r²SCAN-L gives a 2D sheet of monoclinic Sn4SSe7 in Cm (1 layer) (remark: doubtful) an E_vac − E_VBM of 6.1 eV.
LDA gives neutral Li_i in tetragonal Ba2ZnN2 in I4/mmm (25-atom cell, from the pure elements) (remark: doubtful: it includes the strain energy of another functional's geometry) a defect formation energy of 0.4 eV.
PBEsol predicts that perovskite SrHfS3(100) surface (14.1 Å film) has a conduction band minimum below the vacuum level of 4.4 eV.
HSE06 predicts that neutral Mg_i in tetragonal Mg14InBi in P4/mmm (32-atom cell, from the pure elements) (remark: doubtful: it includes the strain energy of another functional's geometry) has a defect formation energy of 2.0 eV.
HISS gives rhombohedral Ba2CaBiO6 in R-3 a N(E) within ~0.2 eV of EF of 0.678 states/eV per atom.
HISS gives tetragonal Sc2In3(100) surface in P4/m (3.5 Å film) a calculated electronic band gap of 0.0 eV.
PBEsol predicts that monoclinic Rb3LuF6(010) surface in C2/m (6.6 Å film) has a specific surface energy of 0.2 J/m².
PET-OMat-S (machine-learned potential) predicts that Bi_Ti in A15 Ti3Ir (1 in 24) has a ΔE_sub of 1.4 eV.